Simulation summary

r2SCAN meta-GGA gives La₃YAu₄Pb₄ (C2/m, no. 12) an average of the 3 shortest interatomic distances from the Pb site of 2.850 Å.